Calculated properties

B₂BaMgO₅ in C2, No. 5, Rb substitutional on Ba, 1 in 6 | r2SCAN+D4 | calculated largest spacing between adjacent energy levels near the Fermi level 4.983 eV | calculated highest occupied to lowest unoccupied eigenvalue gap 0.000 eV
BaSi (barium silicide) in Pnma, No. 62, (010)-oriented surface, 4.1 Å film | MVS | vacuum work function 1.89 eV